DFT results

tetragonal IrPd₂NiGe₂ in No. 115, under uniaxial strain of -1.2% in the [100] direction
functional: DFT (PBEsol)
unit cell dimension c: 6.372 Å
ρ: 11.82 g cm⁻³
mean nearest-neighbour (NN) spacing: 2.422 Å
smallest first-neighbour distance of germanium: 2.417 Å
largest Ge–ligand distance in the first coordination shell: 2.703 Å
average transverse strain: 0.494 %

tetragonal AuIn₃ in No. 139
functional: DFT (PBEsol)
remark: doubtful
unit cell dimension c: 9.052 Å

TaNbRu6 in P4/mmm, +1.5% biaxial strain in the (100) plane
functional: DFT (PBEsol)
unit cell dimension c: 7.794 Å
ρ: 12.63 g cm⁻³
mean nearest-neighbour (NN) spacing: 2.718 Å
smallest first-neighbour distance of ruthenium: 2.718 Å
largest Ru–ligand distance in the first coordination shell: 2.763 Å
(100) out-of-plane strain: -1.765 %

tetragonal perovskite lead titanate, under biaxial strain of +1% in the (001) plane
functional: DFT (PBEsol)
remark: doubtful
unit cell dimension c: 4.092 Å
(001) out-of-plane strain: -2.346 %
expt.: unstrained PbTiO3 (tetragonal perovskite, P4mm): a = 3.903, c = 4.154 Å (293 K)

In4TeSe2S in P3m1
functional: PBE+D3(BJ)
remark: doubtful
unit cell dimension c: 16.74 Å

orthorhombic SnTiO₂Te in No. 25
functional: DFT-LDA
remark: doubtful
unit cell dimension c: 5.303 Å

rhombohedral ScIn₂GaO₆ in No. 146, under biaxial strain of +3% in the (10-10) plane
functional: DFT (PBEsol)
unit cell dimension c: 14.60 Å
ρ: 6.049 g cm⁻³
mean nearest-neighbour (NN) spacing: 2.053 Å
smallest first-neighbour distance of gallium: 1.969 Å
largest Ga–ligand distance in the first coordination shell: 2.149 Å
(10-10) out-of-plane strain: -2.585 %

tetragonal Na₄Cl₃Br in No. 139, under biaxial strain of +1.5% in the (100) plane
functional: DFT (PBE)
unit cell dimension c: 11.71 Å
ρ: 2.343 g cm⁻³
mean nearest-neighbour (NN) spacing: 2.857 Å
smallest first-neighbour distance of chlorine: 2.835 Å
largest Cl–ligand distance in the first coordination shell: 2.936 Å
(100) out-of-plane strain: -0.720 %